Calculated properties

When an O atom (bonded to 3 In and 1 Zn; 2.88 Å from the defect) at interstitial H (charge -1; as H on metal; nearest metals In at 1.7 Å, In at 3.1 Å, In at 3.3 Å, Ga at 3.6 Å and Zn at 3.7 Å) in amorphous In-Ga-Zn oxide (In:Ga:Zn = 3:1:2) is calculated with r²SCAN (remark: such values missed their lab check; a learned potential made the glass; usually not the lowest form at this charge; the sign means little, as η is near 1), the C_Q(¹⁷O) is -1.93 MHz and the EFG asymmetry parameter η is 0.98.

When the reaction O-H* + RuCpEt(CO)2 → O-RuEt(CO)2* + CpH (RuCpEt(CO)2 = dicarbonyl(cyclopentadienyl)(ethyl)ruthenium) on Cu2O(100) with 5.6 bridging OH per nm² (a model of copper's native oxide) (1.43 nm² cell) is calculated with HSE06-D3(BJ)//r2SCAN+rVV10 (remark: not checked against measurements), the ΔEr for forming the adsorbed products from the non-interacting reactants is 0.62 eV, the reaction energy to the fully separated products, referenced to the separated reactants is 0.82 eV, the E(separated products) − E(separated reactants), with the surface annealed is 0.63 eV and the desorption energy of the gaseous by-product is 0.20 eV.

We ran HSE06 on r2SCAN geometries on the 108 O atoms in amorphous ternary oxide containing indium and gallium in a mole ratio of 1 to 2 (defect-free, quenched sample 1) (remark: such values missed their lab check; a learned potential made the glass) and found that its average magnitude of the ¹⁷O quadrupole coupling constant C_Q over all O atoms is 4.49 MHz, its average absolute ¹⁷O NQCC (C_Q) across the 76 sites bonded to 3 metal cations is 5.27 MHz and its average absolute ¹⁷O NQCC (C_Q) across the 32 sites bonded to 4 metal cations is 2.63 MHz.

When H2O adsorbed on a full inhibitor layer of HCOOH (bound by HCOOH → CHO2* + ½ H2; 6.7 per nm²) on clean Cu(111) surface (1.48 nm² cell, gas at 10 Pa) is calculated with transition-state theory on r2SCAN+rVV10 (remark: this method missed its lab check on layers' densities and losses; includes a rearrangement of the surface), the log10 θ_mol,eq (fractional, non-reactive) at 250 °C is -6.6.

We ran r²SCAN on an O atom (bonded to 2 Ga and 1 Zn at 1.82 to 2.00 Å) in amorphous InGaZnO4 of low density (4.75 g/cm³) (defect-free, quenched sample 7) (remark: such values missed their lab check; a learned potential made the glass; the sign means little, as η is near 1) and found that its C_Q(¹⁷O) is -4.40 MHz and its EFG asymmetry parameter η is 0.92.

We ran PBE0-D3(BJ)//ωB97X-D3(BJ) on e + ZrCl3(OSiH3) → Cl + ZrCl2(OSiH3)+ + 2e (dissociative ionization, gas phase) (remark: not checked against measurements) and found that its thermochemical threshold Eth(0 K) is 12.21 eV.

We ran ωB97M-V//ωB97X-D3(BJ) on the gas-phase ion-pair formation e⁻ + GaMe(OH)2 → GaMe(OH)⁺ + OH⁻ + e⁻ (remark: not checked against measurements) and found that its thermochemical threshold Eth(0 K) is 9.44 eV.

We ran ωB97X-D3(BJ) on gaseous Ge(iPr)Cl3⁻ (doublet, anion of: trichloro(isopropyl)germane) and found that its vibrational zero-point energy is 2.643 eV.

When wurtzite Al0.67Sc0.33N with B on 16.7% of the cation sites ((0001) film at 0% biaxial strain, one quasi-random Al24Sc16B8N48 cell, uniform polarization reversal through the layered hexagonal structure) is calculated with HSE06 on r2SCAN+rVV10 geometries (remark: not checked against measurements), the transition-state energy for polarization switching, relative to the initial polar state is 233.2 meV per formula unit.

When the reaction Ir(acac)3* → Ir(CH3C(O)CC(CH3)O)(acac)2* + H* on Ir(111) precovered with 1.9 acac per nm² (1.61 nm² cell, acac: acetylacetonate) is calculated with harmonic transition-state theory on r2SCAN+rVV10//rev-vdW-DF2 (remark: the same calculation in rev-vdW-DF2 missed its lab check on clean surfaces' barriers; the barrier may be too high, as the path starts above the reactants' lowest state; any barrier to entering the layer is left out; may be too fast, as any rise to the separated fragments isn't counted), the log10 of the reactive sticking probability at 300 °C, assuming no blocking by the layer is -0.9.

We ran r2SCAN+rVV10 on the reaction Br* + H* → HBr(g) (recombinative desorption) at neighbouring atoms of two dimers in one row (Ge-Br and Ge-H) on otherwise H-covered Si(001)-2×1 (2.36 nm² cell) (remark: not checked against measurements) and found that its ΔE to the non-interacting products (reaction energy) is 2.57 eV.

When the Rh adatom on Si-terminated MnP-type RhSi(011) (ideal cut, lowest-energy termination) is calculated with GGA-PBEsol (remark: not checked against measurements), the E_f,eff (300 °C, stoichiometric bulk reference) is 1.40 eV.

When the gas-phase reaction SiH3N(CH3)2 → SiHN(CH3)2 + H2 is calculated with r2SCAN+rVV10//PBE0-D3(BJ) (remark: not checked against measurements), the molar enthalpy of reaction at 298 K is 156.8 kJ/mol.

We ran r2SCAN+rVV10 on a slab model of the orthorhombic Pca21 HfO2 (110) surface (free-standing, 8 cation layers) (polar axis c, in-plane lattice relaxed, with areas as cut, bare) (remark: not checked against measurements) and found that its interlayer separation Δz between cation planes 1 and 2 (plane 1 at the surface, two-face average) is 1.284 Å, its interlayer separation Δz between cation planes 2 and 3 (plane 1 at the surface, two-face average) is 2.212 Å, its interlayer separation Δz between cation planes 3 and 4 (plane 1 at the surface, two-face average) is 1.476 Å and its interlayer separation Δz between cation planes 4 and 5 (plane 1 at the surface, two-face average) is 2.115 Å.

When the gas-phase reaction CH3CH(CH3)CHC(CH3)CH3 → Hdmpd + H2 (Hdmpd: 2,4-dimethyl-1,3-pentadiene) is calculated with transition-state theory on ωB97M-V//PBE0-D3(BJ) with Lindemann falloff (remark: this method missed its lab check on main-group rates), the log10 of the rate constant in s⁻¹ at 300 °C in 100 Pa of N2 is -12.2.

We ran optB88-vdW//r2SCAN+rVV10 on the reaction C7H18NO2Si* + H* → C3H9N + C4H10O2Si* at a full inhibitor layer of (3-aminopropyl)triethoxysilane (bound by APTES + H* → SiC7H18NO2* + C2H6O; 1.4 per nm²) on amorphous SiO2 film surface with an areal OH density of 4.1/nm² (1.45 nm² cell) (remark: r2SCAN+rVV10 missed its lab check on layers' densities and losses; a higher saddle may lie on the way; one patch of a glass that a learned potential made; the saddle covers only part of the step; the slab has a lower form) and found that its reaction barrier is 2.59 eV.

We ran r²SCAN on an O vacancy holding one H in amorphous In-Ga-Zn oxide (In:Ga:Zn = 2:1:1) (charge +1, with H bonded to Zn at 1.84 Å, Ga at 1.86 Å, In at 1.97 Å, and 2.46 Å from the nearest O) (remark: a learned potential made the glass; this method's wavenumbers just missed their lab check) and found that its highest harmonic vibrational frequency of H is 1257 cm^-1 and its Bader charge of H is -0.48 e.

We ran HSE on a Ce-for-Mo substitution (Ce_{Mo}) in 2H-MoS2 (remark: a lower state may be missing; not checked against measurements) and found that its most positive thermodynamically stable charge state is 0.00 e.

When cubic Ga2 Li1 Rh1 (space group Fm-3m) (r2SCAN structure) is calculated with HSE06 + Boltzmann transport with a constant mean free path (remark: the same calculation in r2SCAN missed its lab check), the ordinary RH at 295 K (low-field limit, negative if electron-like) is 0.635 ×10⁻¹⁰ m³/C.

When wz-AlN with Ge and compensating vacancies on 18.8% and 6.25% of the cation lattice sites, respectively (stress-free, one quasi-random Al36Ge9N48 cell, uniform polarization reversal through the layered hexagonal structure) is calculated with GGA-PBEsol (remark: the same calculation in r2SCAN+rVV10 missed its lab check; real films switch at far lower fields), the ideal coercive field from the steepest point of the switching energy profile, forward is 25.3 MV/cm and the backward intrinsic coercive field (maximum-slope estimate from the switching path) is 24.7 MV/cm.

When the aqueous cleavage of the Ge-Ge bond of GeH(GeH3)F-GeH3 (a cluster model of germanium) by HF2⁻ (3 further explicit waters, etchant at 1 mol/L, an alternative to the lowest path found, direct path with no adduct) is calculated with r2SCAN-D4/SMD//B3LYP-D4 (remark: this method missed its lab check; rough, as a constrained structure stands in for a saddle; ωB97M-V's barriers for Ge and SiGe are far above those from measured etch rates), the activation free energy at 25 °C (largest rise from the reactants or any earlier minimum) is 139.5 kJ/mol.

We ran HSE06 on r2SCAN+rVV10 geometries on wurtzite AlN with B on 25% of the cation sites, with the dopants confined to every second basal plane (stress-free, Al36B12N48 cell, uniform polarization reversal through the layered hexagonal structure) and found that its theoretical band-gap energy (at the transition state) is 3.80 eV.

When the gas-phase dissociative ionization e⁻ + MgI(OH) → MgI⁺ + OH + 2 e⁻ is calculated with PBE0-D3(BJ)//ωB97X-D3(BJ) (remark: not checked against measurements), the thermochemical threshold Eth(0 K) is 11.86 eV.

When Si–N bond cleavage by H2O, aided by H2PO4⁻(aq), in the Si(NHSiH3)2(OH)-NHSiH3 cluster model of silicon nitride (3 further explicit waters, etchant at 1 mol/L, an alternative to the lowest path found, associative path) is calculated with r2SCAN-D4/SMD//B3LYP-D4 (remark: this method missed its lab check; ωB97M-V's Si-N barriers are far below those from measured etch rates), the activation free energy at 25 °C (largest rise from the reactants or any earlier minimum) is 65.0 kJ/mol.

We ran ωB97M-V//ωB97X-D3(BJ) on the gas-phase dissociation TiCp(OH)⁺ → Ti(OH) + Cp⁺ (remark: not checked against measurements; unsure, as CCSD(T) disagrees; a ground state's spin is unsure) and found that its energy of dissociation at 0 K is 6.77 eV.

We ran rev-vdW-DF2 on substitutional Zn at the Ta site 4.2 Å below the Si-terminated TaSi2(10-12) surface (remark: this method missed its lab check on pure metals) and found that its formation energy of substitutional Zn on the Ta site (referenced to the elemental solids) is 3.64 eV.

When electron-impact dissociative attachment of GeH(CF3) gas forming Ge(CF3) and H⁻ is calculated with CCSD(T)//ωB97X-D3(BJ) (remark: not checked against measurements), the thermochemical threshold Eth(0 K) is 2.22 eV.

When the carbon–cadmium neutral-atom pair in isolation (lowest electronic state found, relative to the separate atoms) is calculated with scalar-relativistic PBE0 (remark: not checked against measurements), the E_int at R = 0.15 Å is 9485.6 eV, the E_int at R = 0.2 Å is 5574.7 eV, the E_int at R = 0.25 Å is 3497.1 eV, the E_int at R = 0.3 Å is 2289.9 eV, the E_int at R = 0.35 Å is 1565.6 eV and the E_int at R = 0.4 Å is 1115.3 eV.

We ran r2SCAN+rVV10 on the reaction H* + H* → H2(g) (recombinative desorption) at neighbouring atoms of two dimers in one row (Si-H and Si-H) on H-covered Si(001)-2×1, with one Ga atom in the nearest like top site that isn't bonded to the site (no H on Ga, 2.36 nm² cell) and found that its zero-point energy correction to the activation energy is -0.10 eV and its ZPE correction to the reaction energy, with separated products as the final state is -0.16 eV.

We ran ωB97M-V//ωB97X-D3(BJ) on Se(CF3)Cl⁻(g) → Se(CF3)⁻(g) + Cl(g) (remark: not checked against measurements) and found that its energy of dissociation at 0 K is 1.75 eV.

We ran HSE06 on r2SCAN+rVV10 geometries on Pca21-phase HfO2 with Zr on 75% of cation sites, the Zr dopants taking adjacent cation planes normal to the polar phase's c axis in succession (stress-free, Zr24Hf8O64 cell) and found that its theoretical band-gap energy (counting any defect levels) is 5.58 eV.

We ran HSE06+rVV10 on r2SCAN+rVV10 geometries on Co adatom on free-standing graphene with a tetravacancy (one C and its three nearest neighbours removed) (remark: the same calculation in r2SCAN+rVV10 missed its lab check) and found that its depth of the deepest binding site below the free-atom energy (positive if bound) is 3.19 eV and its ΔE at the most stable site, relative to an adatom on the defect-free sheet is -2.91 eV.